Computed values

bond scission H₂O(a) → OH(a) + H(a) on Ru(10-15) with an ethylbenzene adlayer of 1.8 molecules/nm², 1.69 nm² cell, PhEt: ethylbenzene by rev-vdW-DF2 (remark: this method missed its lab check on clean surfaces' barriers) => activation barrier relative to the adsorbed reactant 0.66 eV, reverse reaction barrier with respect to separately adsorbed products 1.54 eV
reaction Zr(N(CH3)2)2(Cp)* → Zr(N(CH3)2)2* + (Cp)* on Al-terminated D023-ZrAl3(110) by RPBE//rev-vdW-DF2 (remark: the saddle has no imaginary mode on a rigid slab) => activation barrier relative to the adsorbed reactant 2.28 eV
elementary step CH₂C(O)CHCCCH* + * → CH₂C(O)CHCC* + CH* on Rh(100) by optB88-vdW//rev-vdW-DF2 (remark: the same calculation in rev-vdW-DF2 missed its lab check) => activation barrier relative to the adsorbed reactant 0.87 eV
Si₃H₈* → SiH₃SiHSiH₃* + H* on a CoSi(100) slab (Co/Si-terminated) with a preadsorbed EtCp coverage of 1.9 nm⁻², periodic surface cell of 1.56 square nanometres by optB88-vdW//rev-vdW-DF2 (remark: the same calculation in rev-vdW-DF2 missed its lab check on clean surfaces' barriers; it may split as it lands; the barrier may be too high, as the path starts above the reactants' lowest state) => activation barrier relative to the adsorbed reactant 0.56 eV
the reaction Al(CH3CH(CH2)CH3)3* → Al(CH3CH(CH2)CH3)2* + CH3CH(CH2)CH3* on Al-terminated RuAl(100) precovered with 1.2 chd per nm², 1.61 nm² cell, chd: 1,3-cyclohexadiene by r2SCAN+rVV10//rev-vdW-DF2 (remark: the same calculation in rev-vdW-DF2 missed its lab check on clean surfaces' barriers; the path may rise further; only an estimate, as no saddle converged) => activation barrier relative to the adsorbed reactant 0.12 eV
the reaction Ni(CH2CHCH2)2* → Ni(CH2CHCH2)* + CH2CHCH2* on Ni-terminated δ-Ni2Si(100) (axes b < a < c) precovered with 13.4 Si per nm², 1.05 nm² cell by optB88-vdW//rev-vdW-DF2 (remark: the same calculation in rev-vdW-DF2 missed its lab check on clean surfaces' barriers; the surface itself rearranges) => activation barrier relative to the adsorbed reactant 0.14 eV, apparent activation energy relative to the gas-phase reactant -2.70 eV
CH₃N* → CH₃* + N*, Al/Cu-terminated θ-CuAl₂(101) by r2SCAN+rVV10//rev-vdW-DF2 (remark: the same calculation in rev-vdW-DF2 missed its lab check) => activation barrier relative to the adsorbed reactant 2.05 eV
surface reaction CHCCCHO_ads → CHCCCH_ads + O_ads on single-crystal Ir(100) by r2SCAN+rVV10//rev-vdW-DF2 (remark: the same calculation in rev-vdW-DF2 missed its lab check) => activation barrier relative to the adsorbed reactant 1.15 eV
elementary step Mo(CH₂CHCHCH₂)₂(CH₂CHCHCH)* + * → Mo(CH₂CHCHCH₂)₂* + CH₂CHCHCH* on Mo(110) by rev-vdW-DF2 (remark: this method missed its lab check) => activation barrier relative to the adsorbed reactant 2.02 eV
H loss from SiH₂Cl₂* to give SiHCl₂* and H* on the Si-terminated (10-12) facet of TaSi₂ already carrying 11.8 Si adatoms per nm², periodic surface cell of 1.53 square nanometres by r2SCAN+rVV10//rev-vdW-DF2 (remark: the same calculation in rev-vdW-DF2 missed its lab check on clean surfaces' barriers) => activation barrier relative to the adsorbed reactant 0.78 eV, reverse reaction barrier with respect to separately adsorbed products 2.00 eV, apparent activation energy relative to the gas-phase reactant 0.30 eV
the reaction CH3C(C)NH2* → CH2C(C)NH2* + H* on Co/Si-terminated CoSi2(110) by optB88-vdW//rev-vdW-DF2 (remark: the same calculation in rev-vdW-DF2 missed its lab check; the barrier may be too low, as DFT didn't follow the whole path) => activation barrier relative to the adsorbed reactant 1.20 eV
surface reaction CNH* → CN* + H* over η2-CuAl(001) (Al/Cu termination, b < c < a setting) by rev-vdW-DF2 (remark: this method missed its lab check) => activation barrier relative to the adsorbed reactant 0.88 eV
dissociation of adsorbed SiCl₄ into adsorbed SiCl₃ and Cl on CH₂CHCH₂-precovered Ni/Si-terminated NiSi(111) (1.7 CH₂CHCH₂/nm²), periodic surface cell of 1.16 square nanometres by optB88-vdW//rev-vdW-DF2 (remark: the same calculation in rev-vdW-DF2 missed its lab check on clean surfaces' barriers; DFT didn't follow the whole path) => activation barrier relative to the adsorbed reactant 0.46 eV, apparent activation energy relative to the gas-phase reactant -0.14 eV, ΔΔE_TS (covered − clean, each vs. gas phase) -0.17 eV
the reaction CH3CH2CH3* → CH3CHCH3* + H* on Al-terminated NiAl(100) by rev-vdW-DF2 (remark: this method missed its lab check) => activation barrier relative to the adsorbed reactant 0.89 eV, apparent activation energy relative to the gas-phase reactant 0.62 eV
Si₂H₆* → 2 SiH₃* step on the Si-terminated Mo₃Si(110) surface at a precoverage of 3.0 CO per nm², periodic surface cell of 1.35 square nanometres by rev-vdW-DF2 (remark: this method missed its lab check on clean surfaces' barriers; an adsorbate has partly split) => activation barrier relative to the adsorbed reactant 0.13 eV
reaction CpH* → (Cp)* + H* on Mo/Si-terminated tetragonal MoSi2(110) by rev-vdW-DF2 (remark: this method missed its lab check; the barrier may be too low, as DFT didn't follow the whole path) => activation barrier relative to the adsorbed reactant 1.11 eV, apparent activation energy relative to the gas-phase reactant -0.68 eV